crystal  case  theory  remark  WF of the uncoated surface [eV]
unmodified iridium (111)  ordered monolayer of the thiol C18H38S (R-SH → RS* + ½ H2, R = octadecyl), 5.24 molecules/nm², 1 per cell  rev-vdW-DF2  not checked against measurements  5.79